Calculated properties

| Compound | Space group | System | Method | Remark | Result |
|---|---|---|---|---|---|
| tausonite (strontium titanate) | - | copper incorporated on the titanium sublattice | r2SCAN | this charge state isn't settled | Bader charge of the Cu atom (defect charge +1) 1.56 e |
| CuCl2(001) facet | - | top Cu atom (originally bonded to 4 Cl) carrying 1 NMe3, 1.67 nm² supercell | r²SCAN+rVV10 | a lower magnetic state may exist; a state may be metastable | Bader charge of the Cu atom 1.00 e; total Bader charge of the ligands 0.26 e; outward displacement of the Cu atom 1.63 Å; length of the Cu atom's shortest bond to the surface 2.28 Å; number of the Cu atom's remaining bonds to the surface 4 |
| Cu(111) with an adatom | - | added Cu atom (originally bonded to 3 Cu) carrying 1 tfac (tfac = trifluoroacetylacetonate), 1.37 nm² supercell | r²SCAN+rVV10 | - | Bader charge of the Cu atom 0.47 e; total Bader charge of the ligands -0.72 e; outward displacement of the Cu atom 0.01 Å; length of the Cu atom's shortest bond to the surface 2.37 Å; number of the Cu atom's remaining bonds to the surface 3 |
| 1T-HfS2 | P-3m1 | interstitial Cu | r²SCAN+rVV10 | - | Bader charge of the Cu atom (defect charge +1) 0.58 e |
| alpha-AlF3 | R-3c | Cu on Al's site | r2SCAN | this charge state isn't settled | Bader charge of the Cu atom (defect charge +1) 1.87 e |
| 3R-molybdenum disulfide | R3m | copper incorporated on the molybdenum sublattice | r²SCAN+rVV10 | - | Bader charge of the Cu atom (defect charge 0) 0.67 e; Bader charge of the Cu atom (defect charge -1) 0.67 e; Bader charge of the Cu atom (defect charge -2) 0.64 e |